{"formula": "GeBi3SbTe7", "sg": "P3m1", "xc": "rev-vdW-DF2", "hole eff. mass (directional harmonic avg.) [m_0]": 0.074}